Calculated properties

Formula  Case  Method  Remark  Vertical level above valence band of Si0.75Ge0.25 (charge +1 to 0) [eV]  Relaxation energy after the vertical transition (charge +1 to 0) [eV]  Vertical level above valence band of Si0.75Ge0.25 (charge 0 to +1) [eV]  Relaxation energy after the vertical transition (charge 0 to +1) [eV]  Mass-weighted displacement ΔQ between the charge states (+1/0) [amu^½ Å]
Si vacancy near the SiO2/Si0.75Ge0.25(110) interface (Si0.75Ge0.25 strained to Si)  4.5 Å into the Si0.75Ge0.25 from interface 2, at a site bonded to 1 Ge + 3 Si  HSE06  one site in one model; one charge is only metastable; a broken-symmetry spin state; this method missed its lab check  0.02  0.22  -0.38  0.18  2.4